First-principles data

## In2TeS2 (I41md)
r²SCAN results
cell volume per atom: 32.2 Å³/atom

## trigonal Ge$_{2}$Te$_{3}$ (P$\bar{3}$1m, No. 162)
r2SCAN+rVV10 results
cell volume per atom: 33.6 Å³/atom

## rhombohedral Sc$_{5}$Se$_{4}$S (R$\bar{3}$m, No. 166)
r2SCAN+rVV10 results
cell volume per atom: 19.6 Å³/atom

## tetragonal Li$_{2}$BaSnS$_{4}$ (I$\bar{4}$2m, No. 121)
r2SCAN+rVV10 results
cell volume per atom: 23.6 Å³/atom